Simulation summary

| Formula | Case | Theory | Remark | Result |
|---|---|---|---|---|
| non-crystalline In-Ga oxide of metal composition In:Ga = 1:5 | O atom (bonded to 1 In and 2 Ga; 2.91 Å from the defect) (the higher in coupling of 2 such) at an O vacancy (charge +2; the missing O was bonded to 1 In and 2 Ga; nearest metals In at 1.9 Å, Ga at 2.0 Å, Ga at 2.6 Å, Ga at 2.7 Å and In at 3.3 Å) | LAK on r²SCAN geometries | such values missed their lab check; a learned potential made the glass; includes a lasting rearrangement of the glass | quadrupole coupling C_Q of ¹⁷O 4.93 MHz |
| Mg atom dissolved interstitially in amorphous Ga2O3 | q = +2, midgap Fermi level, mean over the most stable site in each supercell | DD-PBE0 on r²SCAN geometries | not checked against measurements; a learned potential made the glass | solution energy (against a free Mg atom) -6.99 eV |
| pristine Co(0001) | Si atom (in C5H16NSi2; bonded to N and 3 C) of reacted SiMe3(NHSiMe3) (split into C5H16NSi2 (on Co) and CH3 (on Co)), adsorption density 0.68 nm⁻² | PBEsol ΔSCF on r²SCAN+rVV10 geometries | not checked against measurements; other products may be lower | core-level Si 2p3/2 binding-energy shift (relative to Si bonded to N and 3 C in gaseous SiMe3(NHSiMe3), after adding the adsorbate-free surface's work function) -0.19 eV |
| cyclo[CCH(O)CH2CH2CHCHCH2CH2] adsorbed on Rh(100) | - | rev-vdW-DF2 | this method missed its lab check | formation energy (against H2O(g), CH4(g) and H2(g)) 6.26 eV |
| CaTiO3 in the perovskite structure with 2 Nd and 2 Al substituting for Ca and Ti, respectively, per 8 f.u. | single SQS, unstressed, space group Pm, a ≤ b ≤ c (pseudocubic), single-domain, T = 0 K, strain held fixed | r²SCAN+rVV10 with PBEsol's Born charges and ε∞ | this method missed its lab check; the perovskite cell's tilts and polarity may come from its cation order; functionals disagree over twofold along one direction; the cell is polar, so this may be a frozen ferroelectric's response; r2SCAN+rVV10 overestimates undoped CaTiO3's permittivity | mean static permittivity 123; static permittivity along a 215; static permittivity along b 61.7; static permittivity along c 92.9 |
| Si–O bond cleavage in Si(OH)3-OH by H3PO4 with H3O⁺ in aqueous solution | associative alternative to the most favorable pathway found, 1 M etchant as a preformed complex, 3 added explicit waters | ωB97M-V/C-PCM//B3LYP-D4 | this method missed its lab check | Gibbs energy barrier at 25 °C (largest rise from the reactants or any minimum reached first) 65.5 kJ/mol |
| amorphous SiO2 with a surface OH concentration of 4.1 per nm² | reaction O-H* + O-SiI3* → (O)2SiI2* + HI (later ligand exchange; following O-H* + SiI4 → O-SiI3* + HI; the grafted Si is bonded to one O of the surface), A = 1.45 nm² per surface cell | rev-vdW-DF2//r²SCAN+rVV10 | not checked against measurements; one patch of a glass that a learned potential made | reaction energy (to the separated products) 0.38 eV; reaction energy (to the adsorbed products, before desorption) 0.08 eV; desorption energy of the gaseous product 0.30 eV |
| Mg impurity at the Σ19 (331)/[1-10] symmetric tilt boundary of fcc Cu | Cu-site substitution, solute areal density 3.59 nm⁻² | PBEsol + Landauer transport | the same calculation in r2SCAN missed its lab check on pure metals' clean boundaries; may not be converged | specific resistance added to the clean boundary's -0.022 fΩ m²; specific resistance 0.230 fΩ m²; mean electron reflection probability 21.0 %; Landauer conductance per area 0.9143 ×10¹⁵ S/m² |